First-principles data

DFT-PBEsol predicts that Hf2IrSi2 (C2/m) has an average DOS within approximately ±0.2 eV of the Fermi level of 0.473 states/eV per atom.

DFT-PBEsol gives InLuSe₂ (R3̄m) a calculated minimum direct energy gap of 1.244 eV.

r²SCAN+D3(BJ) predicts that H₃Te₂ (P1) has a directional harmonic mean hole mass ⟨1/m_h*⟩⁻¹ of 0.435 mₑ.

DFT-PBEsol predicts that Zn₂PdCu₃Ca (Fmm2) (+1.6% biaxial strain in the (001) plane) has a volume of 15 Å³/atom.

DFT-PBEsol gives VPO₅ (P4/nmm) (started as P4/n) a bulk modulus of 51 GPa.

EV93 predicts that Cu6AlGaPtO8 (F-43m) has a total magnetic moment per atom of 0.4 Bohr magnetons per atom.

DFT-PBEsol predicts that Si₃Ge₇ (I4̄m2) (+1.6% uniaxial strain along [100]) (remark: doubtful: the gap is so narrow that the bands may be crossed or inverted) has a calculated minimum direct energy gap of 0.124 eV.

DFT (LDA) predicts that ZrGe₂ (P4/nmm) has an average DOS within approximately ±0.2 eV of the Fermi level of 0.852 states/eV per atom.

DFT-HSE06 predicts that GaIrRuCr (R3m) (-1% uniaxial strain along [1-100]) (remark: doubtful: the result may have an error that comes from the set-up or the analysis) has a largest local spin magnetic moment μ_spin of 2.642 μ_B.

DFT-PBEsol gives ScKS₂ (C2) (remark: doubtful) a directional harmonic mean hole mass ⟨1/m_h*⟩⁻¹ of 2.538 mₑ.

HSE06+D3 predicts that Cl (Cmce) (at 6 GPa) has a calculated minimum direct energy gap of 4.198 eV.

r²SCANh predicts that KGaBr6 (P1) (-3% uniaxial strain along [001], other dimensions held) has a calculated minimum direct energy gap of 3.198 eV.